Calculated properties

| Compound | Symmetry | Method | Bulk modulus B0 [GPa] |
|---|---|---|---|
| L10 PtZn | - | r²SCAN+rVV10 | 207 |
| ScGaN2 | Pna2_1 | r²SCAN | 164 |
| AgBi3S5 | C2/m | r²SCAN+rVV10 | 50 |
| Ca2Rh12Sn7 | P-6 | r²SCAN | 145 |